Computed values

Within DFT-PBEsol, GaIn2 in Fm-3m (same cell size and shape as PtIn2) (remark: doubtful) is found to have an average electron speed at the Fermi level of 12.61 10⁵ m/s.
Within DFT-r2SCAN, B2 PdCu in Pm-3m is found to have an average electron speed at the Fermi level of 4.452 10⁵ m/s, a free-carrier plasma energy averaged over all directions of 5.992 eV and a ρ × λ (directional average) of 9.633 10⁻¹⁶ Ω m².
NaSn in P4/mmm (same cell size and shape as NaBi) was studied in DFT-r2SCAN, where its average electron speed at the Fermi level equals 9.805 10⁵ m/s.
YGa2 in P6/mmm (-2.25% biaxial strain in (11-20), no Poisson relaxation) was studied in DFT (LDA), where its average electron speed at the Fermi level equals 6.402 10⁵ m/s.
niobium carbide in P63/mmc was studied in WC (remark: doubtful), where its average electron speed at the Fermi level equals 4.271 10⁵ m/s.
Within DFT-PBE, NiAgCu2 in P4/mmm (remark: doubtful) is found to have an average electron speed at the Fermi level of 4.502 10⁵ m/s.
Within DFT-PBE, B2 LiMg (remark: doubtful) is found to have an average electron speed at the Fermi level of 9.043 10⁵ m/s.
Within DFT-r2SCAN, L12 TiPd3 ([001] axis strained by +1.6%, remaining dimensions unchanged) is found to have an average electron speed at the Fermi level of 2.642 10⁵ m/s, a free-carrier plasma energy averaged over all directions of 2.650 eV, a free-carrier plasma energy in the ab plane of 2.634 eV, a c-axis Drude plasma frequency of 2.680 eV, a ρ × λ (directional average) of 31.51 10⁻¹⁶ Ω m² and an ab-plane ρ × λ of 31.33 10⁻¹⁶ Ω m².
Within PBE+SOC, TiRu in Pm-3m (same cell size and shape as ZrRu) (remark: doubtful) is found to have an average electron speed at the Fermi level of 4.921 10⁵ m/s.
Within DFT-PBE, AlCu in Pmma (remark: doubtful) is found to have an average electron speed at the Fermi level of 7.554 10⁵ m/s.
Within DFT (LDA), TaMo3 in P4/mmm is found to have an average electron speed at the Fermi level of 6.814 10⁵ m/s.
ZrTaAl2 in P4/mmm was studied in DFT-PBE (remark: doubtful), where its average electron speed at the Fermi level equals 4.818 10⁵ m/s.
Within DFT-PBE, D022 VAl3 in I4/mmm (+3% uniaxial strain along [110]) is found to have an average electron speed at the Fermi level of 2.064 10⁵ m/s.
L12 LaPd3 in Pm-3m (-1.2% biaxial strain in the (001) plane) was studied in DFT-PBEsol, where its average electron speed at the Fermi level equals 7.262 10⁵ m/s, its free-carrier plasma energy averaged over all directions equals 4.591 eV, its free-carrier plasma energy in the ab plane equals 4.570 eV, its c-axis Drude plasma frequency equals 4.632 eV, its ρ × λ (directional average) equals 18.66 10⁻¹⁶ Ω m² and its ab-plane ρ × λ equals 18.84 10⁻¹⁶ Ω m².
PtAl3 in P-6m2 was studied in DFT-r2SCAN, where its average electron speed at the Fermi level equals 7.221 10⁵ m/s.
Within DFT (LDA), bcc barium (pressure: 3 GPa) is found to have an average electron speed at the Fermi level of 4.969 10⁵ m/s, a free-carrier plasma energy averaged over all directions of 4.402 eV and a ρ × λ (directional average) of 14.83 10⁻¹⁶ Ω m².